Calculated properties

Co2Cu in P-3m1
functional: EAM (force field)
elastic tensor component C44: 52.86 GPa
Hill-averaged Poisson ratio: 0.326

ThHfPd6 in P6_3/mmc
functional: MACE-MPA-0 (machine-learned potential)
elastic tensor component C44: 53.75 GPa
highest Gamma-point phonon wavenumber of the calculated cell: 187.7 cm-1
mixing enthalpy with respect to P63/mmc ThPd3 and P63/mmc HfPd3: 41.16 meV per atom
Hill-averaged Poisson ratio: 0.333
longitudinal sound velocity v_l (polycrystalline): 4.457 km/s
transverse acoustic velocity v_T in polycrystalline form: 2.229 km/s

IrRhNiAl3 in P4mm
functional: PET-OMat-S (machine-learned potential)
elastic tensor component C44: 114.9 GPa

FeNi2 in I4/mmm
functional: EAM (force field)
elastic tensor component C44: 241.5 GPa
Hill-averaged Poisson ratio: 0.284
longitudinal sound velocity v_l (polycrystalline): 7.125 km/s
transverse acoustic velocity v_T in polycrystalline form: 3.913 km/s
elastic-constant Debye temperature T_D: 593.4 K